Simulation summary

r2SCAN predicts that Lu13Pd6 in Im-3 has a cell volume per atom of 25 Å³/atom.

r²SCAN+rVV10 gives BaIn2S6Si in Cc a ΔHf of -1.2 eV/atom.

r2SCAN predicts that ClCuTe in P1 has a net magnetization of 0.0 Bohr magnetons per atom.

r2SCAN predicts that MgZrF6 in Imma has a net magnetization of 0.0 Bohr magnetons per atom.

HSE06 predicts that AgSTl in Pnma has a calculated VBM–CBM gap of 1.4 eV.

r2SCAN predicts that Cr2NaO5 in C2/c has a largest atom-resolved magnetic moment of 1.96 μB, a magnetization of 0.38 T, an absolute spin polarisation at the Fermi level of 100 % and an E(lowest non-FM order) − E(FM) of 14 meV per magnetic atom.

r²SCANh gives Li2NaSb in Fm-3m a calculated VBM–CBM gap of 1.6 eV.

HSE06 predicts that LiLu3O5 in C2 has a calculated Eg (direct) of 5.89 eV, a calculated density of 8.64 g/cm3 and an energy relative to competing phases of 48 meV atom⁻¹.

r2SCAN gives AuC4LiSr in C2 a calculated density of 4.49 g/cm3 and an E_coh per atom of 5.17 eV/atom.

r2SCAN gives CaN4U2 in R-3m a calculated density of 9.61 g/cm3, an E_coh per atom of 6.17 eV/atom and a DOS at the Fermi level of 0.338 per eV per atom.

optB86b-vdW gives Bi4KLa5Te2 in P-3m1 a ΔHf of -1.2 eV/atom.

r²SCAN+rVV10 predicts that NiS5Ta2 in Cmcm has a ΔHf of -1.1 eV/atom.

r2SCAN gives FeNi5 in R32 a largest atom-resolved magnetic moment of 3.08 μB, a magnetization of 1.16 T, an absolute spin polarisation at the Fermi level of 68 % and an E(lowest non-FM order) − E(FM) of 75 meV per magnetic atom.

r2SCAN predicts that V2CH2 in P-3m1 has a ΔHf of -0.4 eV/atom.

PBE gives hexagonal Ge2Sb2Te5 a ΔHf of -0.1 eV/atom. In the lab, it shows a formation enthalpy of -0.1107 eV/atom (layered tetradymite-like, 298 K, silver-saturated, extrapolated from 455-505 K, EMF of galvanic cells).

r2SCAN predicts that Li6O6Os in R-3 has a calculated Eg (direct) of 0.21 eV.